r2SCAN+D3(BJ) run on monoclinic ordered ZrSe1.5Te0.5 (C2/m, monoclinic), neutral Te vacancy defect, 36-atom supercell finished: mean radial displacement of the defect's first coordination shell (positive outward) = 0.316 Å, maximum host-atom displacement Δr_max = 0.333 Å
PBEsol run on zinc-blende gallium(III) antimonide (F-43m, cubic), S dopant on a Sb site, substitution level 1/16 finished: unit-cell parameter a = 6.095 Å, avg. dopant–NN distance (4 neighbors) = 2.509 Å, relative change in volume per atom = -0.875 %
PBEsol run on Zr2NiGe2 (C2/m), Fe substituting for Ni, 1 in 6 finished: D(E) averaged from about 0.4 eV below to about 0.4 eV above EF = 0.559 states/eV per atom
r²SCAN run on rhombohedral IrLu6O12 (R-3, rhombohedral) finished: enthalpy of formation = -3.2 eV per atom
LDA run on orthorhombic Zn2PdPt5 (Pbam, orthorhombic), neutral Pt vacancy defect (site 2 of 3), 32-atom supercell finished: D(E) averaged from about 0.4 eV below to about 0.4 eV above EF = 0.810 states/eV per atom
LDA run on alpha-MoB2 (P6/mmm) finished: D(E) averaged from about 0.2 eV below to about 0.2 eV above EF = 0.489 states/eV per atom, mean Fermi speed = 6.489 10⁵ m/s
HSE06 run on BaCaIr2N2 (P-4m2), neutral Ir vacancy, 24-atom cell, from the pure elements (remark: doubtful: it includes the strain energy of another functional's geometry) finished: defect formation energy = 1.2 eV
PET-OMat-S (machine-learned potential) run on Co2Pd5AuNi6 (C2) finished: K0 = 173 GPa
r2SCAN-L run on tetragonal SnIr3 (P4/mmm, tetragonal) finished: D(E) averaged from about 0.4 eV below to about 0.4 eV above EF = 0.999 states/eV per atom
r2SCAN+D4+SOC run on (10-10) rhombohedral Bi2AuSb surface (R-3m, rhombohedral), d_slab = 5.0 Å finished: D(E) averaged from about 0.2 eV below to about 0.2 eV above EF = 0.346 states/eV per atom
r2SCAN+D3(BJ) run on ZnInF5 (C2/c), neutral F vacancy (site 2 of 3), 28-atom cell, from the pure elements finished: defect formation energy = 5.4 eV
HSE06 run on (11-20) hexagonal IrMn2N surface (P-6m2, hexagonal), d_slab = 4.0 Å finished: calculated band gap Eg = 0.0 eV
HSE06 run on BAs (boron monoarsenide), slab model of the (110) surface, thickness ≈ 12 Å finished: valence band maximum below the vacuum level = 5.5 eV
optPBE-vdW run on rhombohedral GdNaSe2 (R-3m, rhombohedral) finished: net magnetization = 1.8 μ_B/atom
r²SCAN run on Pt6AuCu5 (Immm), (001) surface, 11.6 Å film finished: WF = 5.3 eV
PET-OMat-S+D3(BJ) (machine-learned potential) run on Te2Se, neutral Te vacancy defect (6-fold site) in a sheet, 48-site supercell, μ_Se at the Se-rich limit finished: defect formation energy = 0.9 eV
MS1 run on triclinic BaI4 (P-1, triclinic) (remark: doubtful: it includes the strain energy of another functional's geometry) finished: enthalpy of formation = -1.3 eV per atom
HSE06 run on (11-20) rhombohedral NiCo3 surface (R-3m, rhombohedral), d_slab = 3.7 Å finished: WF = 4.0 eV
LDA run on L12 Cu3Au (Pm-3m, cubic), Zn dopant on an Au site, substitution level 1/8 (remark: doubtful: it includes the strain energy of another functional's geometry) finished: substitution energy E_sub = -0.1 eV
r2SCAN+rVV10 run on hexagonal TaMo2TiS8 (P-6m2, hexagonal), Se dopant on a S site (site 1 of 4), Se doping level: 4.17% finished: unit-cell parameter a = 3.255 Å, unit-cell edge length c = 24.66 Å, avg. dopant–NN distance (3 neighbors) = 2.540 Å, relative change in volume per atom = 0.554 %
WC run on MgGeSb2 (P3m1), (11-20) surface, 4.4 Å film finished: valence band maximum below the vacuum level = 5.1 eV
PBEsol run on CdZnS2 (P-4m2), (100) surface, 13.8 Å film finished: calculated smallest valence-to-conduction band gap at the same k-point = 1.677 eV
rMS-RPBEl run on cubic PtRhFeMg (F-43m, cubic), Ag dopant on a Rh site, substitution level 1/8 (remark: doubtful) finished: total spin magnetic moment of the cell = 32.92 Bohr magnetons
PBEsol run on (010) arsenopyrite-type FeAsSe surface, d_slab = 11.6 Å finished: surface energy γ = 1.3 J/m²